Compound, Space group, Theory, Remark, Bulk modulus B [GPa]
tetragonal Al6As3P2Sb, P-4m2, PET-OMAD-S+D3(BJ) (machine-learned potential), -, 74
rhombohedral HfMg2O6Ti, R3, PBEsol, -, 160
tetragonal BaCdGaPt2, I-4m2, HSEsol, -, 90
trigonal HfPtSe6Zr, P3m1, rVV10, -, 39
cubic AlO4V, Fd-3m, HSE06, -, 208
cubic Li3O4Sb, P-43n, r2SCAN, -, 63
trigonal HfI6Li2, P-31m, rVV10, -, 17
LaYGe2, Amm2, PBEsol, -, 77
tetragonal LaSi3Zn4, P4/mmm, PBEsol, -, 90
LaYPdGa, Amm2, MACE-MPA-0 (machine-learned potential), doubtful: it relaxed to a cell whose proportions differ from the given one's by over 8%, 55
orthorhombic AuIn6Pd3Pt2, Immm, PET-OMat-S (machine-learned potential), -, 107
3R-AgInO2, -, PET-OMAD-S (machine-learned potential), -, 120
trigonal BiLaO6Rh, P312, PBEsol, -, 130
monoclinic C2O4Si, C2/c, rVV10, -, 16
rhombohedral Cd3HgTe7Zn3, R3m, PET-MAD-S 1.6 (machine-learned potential), -, 41
tetragonal Au5In, P4/mmm, PET-OMAD-S (machine-learned potential), -, 132